DFT results

Al4N3P in Pm, ε_biax = +1.5% in the (001) plane, all other strains zero by PET-MAD-S 1.6 (machine-learned potential) -> E_strain 6.299 meV per atom, average in-plane stress (tensile positive) 5.273 GPa
LiAuO in Fddd, under uniaxial strain of -2.25% in the [100] direction, other dimensions fixed by GGA-PBE -> E_strain 3.396 meV per atom, uniaxial stress σ (positive in tension) -3.708 GPa
Na2SiO3 in Cmc21, +2.4% biaxial strain in the (010) plane by PBEsol+D3 -> E_strain 4.771 meV per atom, average in-plane stress (tensile positive) 2.460 GPa
TiWO5 in Pmm2, +0.8% uniaxial deformation along [010] by GGA-PBE -> E_strain 0.470 meV per atom, uniaxial stress σ (positive in tension) 1.620 GPa
hcp Ir in P6_3/mmc, ε_biax = -2% in the (0001) plane by MEAM (force field) -> E_strain 32.53 meV per atom, average in-plane stress (tensile positive) -19.40 GPa
antifluorite Li2S in Fm-3m, -2% biaxial strain in the (001) plane by CHGNet 0.3.0+D3(BJ) (machine-learned potential) -> E_strain 2.330 meV per atom, average in-plane stress (tensile positive) -1.389 GPa
MoSSe in P-6m2, ε_biax = +3.6% in the (0001) plane, all other strains zero by PBE+D3(BJ) -> E_strain 34.27 meV per atom, average in-plane stress (tensile positive) 7.961 GPa
C11b NbSi2, ε_biax = +1% in the (001) plane, all other strains zero by PET-OMat-S (machine-learned potential) -> E_strain 3.391 meV per atom, average in-plane stress (tensile positive) 3.573 GPa